First-principles data

compound & space group & case & theory & result \\
\hline
TiTaN & No. 156 & Ti-site Zr (ZrTi), 25% Zr & PBEsol & density of states within about 0.4 eV of the Fermi level 0.347 states/eV per atom \\
V$_{10}$Si$_{6}$C & No. 162 & neutral C-on-Si antisite defect ($\mathrm{C_{Si}}$), 34-atom cell, from the pure elements & r2SCAN & formation energy 2.05 eV \\
Zr$_{2}$HfTaC$_{2}$N$_{2}$ & No. 12 & - & r2SCAN & mean distance from Zr to its 6 nearest neighbours 2.314 Å \\
UCdO4 & Cmmm & (010) surface, 14.1 Å film & LDA+SOC & surface energy 0.43 J/m² \\